{"compound": "monoclinic Ba₄Mg(CN₂)₄F₂", "space_group": "P2₁/c, no. 14", "method": "r²SCAN", "shear modulus G [GPa]": 26, "Young's modulus of elasticity [GPa]": 68}
{"compound": "cubic ordered In₀.₂₅Al₀.₇₅As", "space_group": "P4̄3m, no. 215", "method": "r²SCAN", "shear modulus G [GPa]": 40, "Young's modulus of elasticity [GPa]": 101}
{"compound": "tetragonal Nb₇V", "space_group": "I4/mmm, no. 139", "method": "r²SCAN", "shear modulus G [GPa]": 32, "Young's modulus of elasticity [GPa]": 89}
{"compound": "CdIn2SiAs4", "space_group": "I-42m", "method": "r²SCAN", "shear modulus G [GPa]": 31, "Young's modulus of elasticity [GPa]": 81}
{"compound": "monoclinic CuTaO₃", "space_group": "C2/m, no. 12", "method": "r2SCAN+U", "shear modulus G [GPa]": 31, "Young's modulus of elasticity [GPa]": 80}
{"compound": "hexagonal Ti₃PbC₂", "space_group": "P6₃/mmc, no. 194", "method": "r²SCAN", "shear modulus G [GPa]": 105, "Young's modulus of elasticity [GPa]": 258}
{"compound": "tetragonal Mn₂Ga₃", "space_group": "P4/m, no. 83", "method": "r²SCAN", "shear modulus G [GPa]": 58, "Young's modulus of elasticity [GPa]": 144}
{"compound": "tetragonal MnAu₂", "space_group": "I4/mmm, no. 139", "method": "r²SCAN", "shear modulus G [GPa]": 33, "Young's modulus of elasticity [GPa]": 91}
{"compound": "C15b CaMgNi₄", "method": "r²SCAN", "shear modulus G [GPa]": 56, "Young's modulus of elasticity [GPa]": 144}
{"compound": "antiperovskite Mn₃NiN", "method": "r²SCAN", "shear modulus G [GPa]": 85, "Young's modulus of elasticity [GPa]": 212}
{"compound": "tetragonal YCu₄Al₈", "space_group": "I4/mmm, no. 139", "method": "r²SCAN", "shear modulus G [GPa]": 74, "Young's modulus of elasticity [GPa]": 182}
{"compound": "LiMgPdSn-type MnFeCoGe", "method": "r²SCAN", "shear modulus G [GPa]": 97, "Young's modulus of elasticity [GPa]": 251}
{"compound": "CaHBr", "space_group": "P4/nmm", "method": "r2SCAN+rVV10", "shear modulus G [GPa]": 21, "Young's modulus of elasticity [GPa]": 52}
{"compound": "rhombohedral Li₄ZnN₂", "space_group": "R3̄m, no. 166", "method": "r²SCAN", "shear modulus G [GPa]": 48, "Young's modulus of elasticity [GPa]": 118}
{"compound": "ScMn2B", "space_group": "Cmcm", "method": "r²SCAN", "shear modulus G [GPa]": 92, "Young's modulus of elasticity [GPa]": 205}
{"compound": "orthorhombic Pr₂Ga", "space_group": "Pnma, no. 62", "method": "r²SCAN", "shear modulus G [GPa]": 17.5, "Young's modulus of elasticity [GPa]": 47}
{"compound": "monoclinic Hf₆N₅", "space_group": "C2/m, no. 12", "method": "r²SCAN", "shear modulus G [GPa]": 135.6, "Young's modulus of elasticity [GPa]": 345}
{"compound": "orthorhombic Hf₂CuN", "space_group": "Cmcm, no. 63", "method": "r²SCAN", "shear modulus G [GPa]": 84, "Young's modulus of elasticity [GPa]": 218}
{"compound": "cubic PrOs₂", "space_group": "Fd3̄m, no. 227", "method": "GGA-PBEsol", "shear modulus G [GPa]": 22, "Young's modulus of elasticity [GPa]": 64}
{"compound": "rhombohedral Ba₃Ni₇C₂", "space_group": "R3̄m, no. 166", "method": "r²SCAN", "shear modulus G [GPa]": 32, "Young's modulus of elasticity [GPa]": 85}
{"compound": "hexagonal V₃GeC₂", "space_group": "P6₃/mmc, no. 194", "method": "r²SCAN", "shear modulus G [GPa]": 121, "Young's modulus of elasticity [GPa]": 303}
{"compound": "MgPd4Au4", "space_group": "I4/mmm", "method": "r²SCAN", "shear modulus G [GPa]": 47, "Young's modulus of elasticity [GPa]": 129}
{"compound": "GeSi7", "space_group": "P1", "method": "r²SCAN", "shear modulus G [GPa]": 67, "Young's modulus of elasticity [GPa]": 163}
{"compound": "rhombohedral ordered Sn₀.₅Ge₀.₅Te", "space_group": "R3̄m, no. 166", "method": "r2SCAN+rVV10", "shear modulus G [GPa]": 39, "Young's modulus of elasticity [GPa]": 92}
{"compound": "cubic perovskite SrMnO₃", "method": "r²SCAN", "shear modulus G [GPa]": 127, "Young's modulus of elasticity [GPa]": 313}
{"compound": "orthorhombic Ga₄SnO₇", "space_group": "Pmn2₁, no. 31", "method": "r²SCAN", "shear modulus G [GPa]": 26, "Young's modulus of elasticity [GPa]": 64}
{"compound": "monoclinic C₂H₆TeI₂", "space_group": "C2/c, no. 15", "method": "r²SCAN", "shear modulus G [GPa]": 2, "Young's modulus of elasticity [GPa]": 5}
{"compound": "Mg3Se2S", "space_group": "P-3m1", "method": "r²SCAN", "shear modulus G [GPa]": 49, "Young's modulus of elasticity [GPa]": 120}
{"compound": "YAsO", "space_group": "P4/nmm", "method": "r2SCAN+rVV10", "shear modulus G [GPa]": 75, "Young's modulus of elasticity [GPa]": 186}
{"compound": "hexagonal V₅Si₃N", "space_group": "P6₃/mcm, no. 193", "method": "r²SCAN", "shear modulus G [GPa]": 140, "Young's modulus of elasticity [GPa]": 346}
{"compound": "monoclinic Li₃FeCr₂O₆", "space_group": "C2/m, no. 12", "method": "r2SCAN+U", "shear modulus G [GPa]": 84, "Young's modulus of elasticity [GPa]": 209}
{"compound": "rhombohedral Li₅Zr₃Se₈", "space_group": "R3̄m, no. 166", "method": "r2SCAN+rVV10", "shear modulus G [GPa]": 32.5, "Young's modulus of elasticity [GPa]": 80}